First-principles data

PdPt₅ (C2/m, monoclinic) by PBEsol+DMFT -> highest long-lived on-site d-electron moment in the paramagnetic (PM) phase 0.086 μB, largest instantaneous d-electron local moment 0.752 μB, quasiparticle mass enhancement 1/Z 1.022
A15 Ti₃Ir (Pm-3n, cubic), under uniaxial strain of +1.5% in the [110] direction by PBEsol+DMFT -> highest long-lived on-site d-electron moment in the paramagnetic (PM) phase 0.198 μB, largest instantaneous d-electron local moment 1.633 μB, quasiparticle mass enhancement 1/Z 1.178
LuNi3Si2 (P6/mmm) by PBEsol+DMFT -> highest long-lived on-site d-electron moment in the paramagnetic (PM) phase 0.066 μB, largest instantaneous d-electron local moment 0.998 μB, quasiparticle mass enhancement 1/Z 1.193
Mn₂AuCuN (P4/mmm, tetragonal) by PBEsol+DMFT -> highest long-lived on-site d-electron moment in the paramagnetic (PM) phase 3.300 μB, largest instantaneous d-electron local moment 3.506 μB
Sr3TiFe2O9 (P4/mmm), -1.6% uniaxial strain along [110] by PBEsol+DMFT -> highest long-lived on-site d-electron moment in the paramagnetic (PM) phase 3.732 μB, largest instantaneous d-electron local moment 3.896 μB
NiAu (R-3m) by PBEsol+DMFT -> highest long-lived on-site d-electron moment in the paramagnetic (PM) phase 0.439 μB, largest instantaneous d-electron local moment 1.016 μB, quasiparticle mass enhancement 1/Z 3.114
TiVO3 (Pm-3m) by PBEsol+DMFT (remark: not the ground state) -> highest long-lived on-site d-electron moment in the paramagnetic (PM) phase 1.938 μB, largest instantaneous d-electron local moment 2.042 μB
hexagonal Ni₃In, at p = 12 GPa by PBEsol+DMFT -> highest long-lived on-site d-electron moment in the paramagnetic (PM) phase 0.157 μB, largest instantaneous d-electron local moment 0.993 μB, quasiparticle mass enhancement 1/Z 1.747
BaPdO₃ (P6₃/mmc, hexagonal) by PBEsol+DMFT -> highest long-lived on-site d-electron moment in the paramagnetic (PM) phase 0.011 μB, largest instantaneous d-electron local moment 1.105 μB
MnRu₅Al₄ (P4/mmm, tetragonal) by PBEsol+DMFT -> highest long-lived on-site d-electron moment in the paramagnetic (PM) phase 2.673 μB, largest instantaneous d-electron local moment 3.060 μB
Mn₅Co₆Si (Immm, orthorhombic), +1.5% (001) biaxial strain by PBEsol+DMFT -> highest long-lived on-site d-electron moment in the paramagnetic (PM) phase 3.286 μB, largest instantaneous d-electron local moment 3.501 μB
CoRu2Pd3 (R32) by PBEsol+DMFT -> highest long-lived on-site d-electron moment in the paramagnetic (PM) phase 1.267 μB, largest instantaneous d-electron local moment 1.794 μB, quasiparticle mass enhancement 1/Z 2.088
MgFePd₆ (P4/mmm, tetragonal), +1% (001) biaxial strain by PBEsol+DMFT -> highest long-lived on-site d-electron moment in the paramagnetic (PM) phase 2.943 μB, largest instantaneous d-electron local moment 3.060 μB
MnNiTe2O8 (P-3m1), on the lattice of MnNiSe2O8 by PBEsol+DMFT -> highest long-lived on-site d-electron moment in the paramagnetic (PM) phase 4.860 μB, largest instantaneous d-electron local moment 4.874 μB
La₄NiPdN₄ (Cmmm, orthorhombic), +3.6% (001) biaxial strain, out-of-plane dimension fixed by PBEsol+DMFT -> highest long-lived on-site d-electron moment in the paramagnetic (PM) phase 0.014 μB, largest instantaneous d-electron local moment 0.754 μB, quasiparticle mass enhancement 1/Z 1.005
PtNiGeSi (P4mm, tetragonal) by PBEsol+DMFT -> highest long-lived on-site d-electron moment in the paramagnetic (PM) phase 0.000 μB, largest instantaneous d-electron local moment 0.978 μB, quasiparticle mass enhancement 1/Z 1.078
TiVSn₂S₈ (P-3m1, trigonal) by PBEsol+DMFT -> highest long-lived on-site d-electron moment in the paramagnetic (PM) phase 0.894 μB, largest instantaneous d-electron local moment 1.886 μB, quasiparticle mass enhancement 1/Z 1.829
Sr2TiRuO6 (Fm-3m) by PBEsol+DMFT -> highest long-lived on-site d-electron moment in the paramagnetic (PM) phase 1.534 μB, largest instantaneous d-electron local moment 1.979 μB
MnTe₂ (Cmce, orthorhombic), +0.8% (001) biaxial strain by PBEsol+DMFT -> highest long-lived on-site d-electron moment in the paramagnetic (PM) phase 3.081 μB, largest instantaneous d-electron local moment 3.317 μB
Ru8Co (I4/mmm) by PBEsol+DMFT -> highest long-lived on-site d-electron moment in the paramagnetic (PM) phase 1.558 μB, largest instantaneous d-electron local moment 1.892 μB, quasiparticle mass enhancement 1/Z 1.877
MnPdNiGa (I-4m2) by PBEsol+DMFT -> highest long-lived on-site d-electron moment in the paramagnetic (PM) phase 3.600 μB, largest instantaneous d-electron local moment 3.739 μB
AgFeSnSe4 (Imma) by PBEsol+DMFT -> highest long-lived on-site d-electron moment in the paramagnetic (PM) phase 0.967 μB, largest instantaneous d-electron local moment 1.778 μB, quasiparticle mass enhancement 1/Z 1.915
Hf₃Sc₃Ru₄Ir₂ (P4/mmm, tetragonal) by PBEsol+DMFT -> highest long-lived on-site d-electron moment in the paramagnetic (PM) phase 0.000 μB, largest instantaneous d-electron local moment 1.433 μB, quasiparticle mass enhancement 1/Z 1.034
AgVO₃ (C2/m, monoclinic), in the unit cell of AgTaO₃ by PBEsol+DMFT -> highest long-lived on-site d-electron moment in the paramagnetic (PM) phase 0.000 μB, largest instantaneous d-electron local moment 1.491 μB
RuCo₆ (C2/m, monoclinic), +1% (100) biaxial strain by PBEsol+DMFT -> highest long-lived on-site d-electron moment in the paramagnetic (PM) phase 0.632 μB, largest instantaneous d-electron local moment 1.592 μB, quasiparticle mass enhancement 1/Z 1.921
Mn₂RuInN (P4/mmm, tetragonal) by PBEsol+DMFT -> highest long-lived on-site d-electron moment in the paramagnetic (PM) phase 2.337 μB, largest instantaneous d-electron local moment 2.860 μB
Y8Pd (P-62m), -2.4% biaxial strain in the (0001) plane by PBEsol+DMFT -> highest long-lived on-site d-electron moment in the paramagnetic (PM) phase 0.016 μB, largest instantaneous d-electron local moment 0.753 μB, quasiparticle mass enhancement 1/Z 1.000
Ba₂CoAuN₂ (Pmmm, orthorhombic) by PBEsol+DMFT -> highest long-lived on-site d-electron moment in the paramagnetic (PM) phase 1.727 μB, largest instantaneous d-electron local moment 1.976 μB
Mo2O3 (R-3c), +2% uniaxial strain along [11-20] by PBEsol+DMFT -> highest long-lived on-site d-electron moment in the paramagnetic (PM) phase 0.041 μB, largest instantaneous d-electron local moment 1.631 μB, quasiparticle mass enhancement 1/Z 1.149
Bi₂VAlO₆ (P4/mmm, tetragonal) by PBEsol+DMFT -> highest long-lived on-site d-electron moment in the paramagnetic (PM) phase 1.881 μB, largest instantaneous d-electron local moment 2.134 μB
BaSrMnO₄ (I4mm, tetragonal) by PBEsol+DMFT -> highest long-lived on-site d-electron moment in the paramagnetic (PM) phase 2.942 μB, largest instantaneous d-electron local moment 3.148 μB
CoNi2Pd2 (I4/mmm) by PBEsol+DMFT -> highest long-lived on-site d-electron moment in the paramagnetic (PM) phase 1.557 μB, largest instantaneous d-electron local moment 1.875 μB, quasiparticle mass enhancement 1/Z 3.401